DFT results

Crystal, System, Functional, E_kin of the PKA at 79.18 fs [eV], E_kin of the PKA at 118.41 fs [eV], E_kin of the PKA at 176.56 fs [eV], E_kin of the PKA at 266.56 fs [eV], E_kin of the PKA at 394.06 fs [eV], E_kin of the PKA at 589.06 fs [eV]
antimony telluride (Sb2Te3), "primary knock-on tellurium atom, tetradymite structure, primary knock-on atom coordinated by 6 Sb, 140-atom simulation cell at 0 K with the r2SCAN+rVV10 lattice, recoil roughly parallel to one bond, toward the neighbour (about 3° off), 3° from the nearest bond direction, 132° from [0001], straight-line path passing 0.2 Å from the Sb atom 3.2 Å ahead, single 9.09 eV recoil event", r2SCAN molecular dynamics, 0.68, 1.09, 1.08, 0.23, 0.16, 0.10